First-principles data

α-quartz SiO2, B_Si-F_O, charge 0, atom: O with 1 B at 1.37 Å and 1 Si at 1.62 Å, 1.4 Å from the defect; r2SCAN; ground-state q_Bader(O): -1.60 e; change in O Bader charge relative to the perfect crystal: 0.02 e